| formula | space group | case | theory | remark | result |
|---|---|---|---|---|---|
| WMo2 | Fmmm | (010) surface, 4.4 Å film | GGA-PBE | doubtful: it includes the strain energy of another functional's geometry | surface formation energy 2.85 J/m^2 |
| Pt<sub>2</sub>GeSi(010) | #26 | 6.1 Å thick film | GGA-PBE | - | surface formation energy 1.57 J/m^2 |
| Zn<sub>3</sub>STe<sub>2</sub>(010) | #8 | 12.6 Å thick film | HSE06@PBE | - | calculated VBM–CBM gap 2.21 eV |
| YPtCu<sub>4</sub> | #216 | - | TPSS | - | DOS within ~0.4 eV of E<sub>F</sub> 0.481 states/eV per atom |